{"formula": "Si(111) with one Cl on each top Si atom", "case": "etch step (*Si)2SiCl2 + Cl(g) → (*Si)SiCl3 + *Si• (Cl• breaking the Si-Si back bond; once the site has reacted with 1 Cl2), cell area 1.15 nm²", "xc": "rev-vdW-DF2//r2SCAN+rVV10", "remark": "r2SCAN+rVV10 missed its lab check on barriers; an adsorbed atom starts beneath the surface; includes the strain of a crowded layer; semilocal DFT tends to lower or remove radicals' barriers; without the halogen atom's spin-orbit coupling", "transition state energy with respect to the separated reactants [eV]": -0.35}
{"formula": "Zn2SnO4 (P4122) with Sb on 3.12% of the Zn sites (7.7×10²⁰ cm⁻³)", "case": "periodic array of neutral dopants, site beside 4 O, at the undoped r2SCAN lattice, site symmetry 2, no spin-orbit coupling", "xc": "TASK on r2SCAN geometries", "remark": "not checked against measurements", "E_F − E_C (undoped host with the same number of electrons in jellium) [eV]": 0.893}